Simulation summary

formula & case & method & remark & result \\
\hline
plasma-free ALD of Mo$_5$Si$_3$ on the Si-terminated (110) face of Mo$_5$Si$_3$ with alternating Mo((CH$_3$)$_3$CN)2(N(CH$_3$)$_2$)2 and SiH$_4$ pulses, Mo((CH$_3$)$_3$CN)2(N(CH$_3$)$_2$)2 first & doses: 10 Pa for 2 s then 100 Pa for 10 s, with 5 s purges & a mean-field microkinetic model on rev-vdW-DF2 (worse than guessing on published processes) & this model missed its lab check; growth from the precursor alone may be false; the model has no sink for the precursor's carbon, so any that stays limits growth; saturation is unsure, as dense layers rebuild the surface; no growth of Mo5Si3, with solid Si3N4 favoured; that may be false, as this functional puts deposition too far uphill; not yet steady & net number of Mo atoms deposited per unit area per cycle at 300 °C 0.013 atoms/nm²; net number of Si atoms deposited per unit area per cycle at 300 °C 0.027 atoms/nm² \\
three-step thermal ALD process for MoSi$_2$ with a MoF$_6$ dose, a SiHCl$_3$ dose and a H$_2$ dose, in that order, on Mo/Si-terminated tetragonal MoSi$_2$(110) & doses: 10 Pa for 2 s then 100 Pa for 10 s then 100 Pa for 10 s, with 5 s purges & a mean-field microkinetic model on optB88-vdW//rev-vdW-DF2 (worse than guessing on published processes) & this model missed its lab check; some by-products' volatility is assumed; saturation is unsure, as dense layers rebuild the surface; self-limited growth; the amount may depend on the film's assumed reach & net number of Mo atoms deposited per unit area per cycle at 100 °C 2.7 atoms/nm²; net number of Si atoms deposited per unit area per cycle at 100 °C 5.5 atoms/nm²; net number of Mo atoms deposited per unit area per cycle at 200 °C 1.4 atoms/nm²; net number of Si atoms deposited per unit area per cycle at 200 °C 2.8 atoms/nm²; net number of Mo atoms deposited per unit area per cycle at 300 °C 2.4 atoms/nm²; net number of Si atoms deposited per unit area per cycle at 300 °C 4.7 atoms/nm² \\
thermal-mode ALD Mo on Mo(110) (precursor: Mo(CO)6, co-reactant: H2O) & doses: 10 Pa for 2 s then 100 Pa for 10 s, with 5 s purges & a mean-field microkinetic model on optB88-vdW//rev-vdW-DF2 (worse than guessing on published processes) & this model missed its lab check; the model has no sink for the precursor's carbon, so any that stays limits growth; saturation is unsure, as dense layers rebuild the surface; unlimited, CVD-like growth from an endless supply of gas, with solid C favoured & net number of Mo atoms deposited per unit area per cycle at 200 °C 350 atoms/nm² \\